Simulation summary

R-3m NaRhO<sub>2</sub> (10-14) deposited on Pn-3m SiC<sub>2</sub>N<sub>4</sub> (100)
functional: r2SCAN+rVV10
ideal work of separation: 0.258 J/m2
minimum atom–atom distance between film and substrate: 2.01 Å
interfacial dipole shift: -0.380 eV

P6<sub>3</sub>/mmc Hf<sub>2</sub>S (0001) deposited on R-3m NaInSe<sub>2</sub> (10-14)
functional: r2SCAN+rVV10
remark: this method failed a lab check: work of separation
ideal work of separation: 2.72 J/m2

Pnma LaAsTe(101) on C2/m BaBiO3(010)
functional: r2SCAN+rVV10
ideal work of separation: 1.25 J/m2
minimum atom–atom distance between film and substrate: 1.96 Å
interfacial dipole shift: -0.883 eV

Pm-3m ScPd<sub>3</sub> (110) deposited on Fm-3m ThO<sub>2</sub> (110)
functional: r2SCAN+rVV10
remark: this method failed a lab check: work of separation
ideal work of separation: 2.37 J/m2

R-3m RbLaO<sub>2</sub> (0001) deposited on Fm-3m Mg<sub>2</sub>Sn (111)
functional: r2SCAN+rVV10
ideal work of separation: 0.167 J/m2
minimum atom–atom distance between film and substrate: 3.54 Å
interfacial dipole shift: -1.35 eV

Fm-3m BaO (100) deposited on R-3m NaErS<sub>2</sub> (10-14)
functional: r2SCAN+rVV10
ideal work of separation: 1.17 J/m2
minimum atom–atom distance between film and substrate: 2.19 Å
interfacial dipole shift: -3.11 eV

Fm-3m Al (100) deposited on P4mm BaTiO<sub>3</sub> (100)
functional: r2SCAN+rVV10
remark: this method failed a lab check: work of separation
ideal work of separation: 1.84 J/m2

P63/mmc Zr(0001) on I4/mcm Ta2Si(112), fit 2
functional: r2SCAN+rVV10
ideal work of separation: 4.15 J/m2
minimum atom–atom distance between film and substrate: 2.60 Å
ΔΦ (Zr relative to Ta<sub>2</sub>Si): 0.166 eV